Calculated properties

Calculations on scandium diffusion by exchange with a vacancy in OsAl (Pm-3m) (at an Al lattice site with a paired Al vacancy, rich limits bounded by the pure elements or by spontaneously forming vacancies, no competing compounds included) with PBEsol on r²SCAN geometries (remark: the same calculation in r2SCAN missed its lab check; an upper bound; diffusion in real samples may be far faster) yield an Ea for diffusion, equilibrium cv, Os-rich of 6.13 eV and an Ea for diffusion, equilibrium cv, Al-rich of 6.84 eV.